DFT results

According to PET-OMat-S (machine-learned potential), tantalum carbide (Ta3C2) in P63/mmc (remark: without LO-TO splitting) has a highest zone-center phonon of 657 cm-1.
According to PBEsol, cadmium zinc sulfide (Cd3Zn2S5) in I4/mmm (remark: without LO-TO splitting) has a highest zone-center phonon of 290 cm-1.